DFT results

non-crystalline HfO₂ with 6.7 surface OH groups per square nanometer, full inhibitor layer of methanesulfonic acid (bound by MeSO3H + OH* → CH3SO3* + H2O), surface cell area 1.19 nm², 4.2 molecules nm⁻² by optB88-vdW//r²SCAN+rVV10 (remark: r2SCAN+rVV10 missed its lab check on layers' densities and losses; one patch of a glass that a learned potential made) → mean reaction energy, ΔE_rxn, per molecule -0.96 eV, reaction energy of putting back the most weakly held molecule -0.36 eV